Computed values

Task: estimate the r2SCAN result for the (010) surface plane of monoclinic Cu2HgGeTeS3 [Cm] (remark: on (010), next to Hg and S).
Answer: DFT-r2SCAN reaction barrier for H2 dissociation starting from the free molecule and clean surface 0.871 eV and r2SCAN TS energy for H2 dissociation relative to the gas-phase molecule and clean surface 0.87 eV